Ti₃Nb (010) surface (space group Amm2, No. 38), thickness t = 9.5 Å | vdW-DF-cx | mean density of states in a window of roughly ±0.2 eV centred on E_F 1.449 states/eV per atom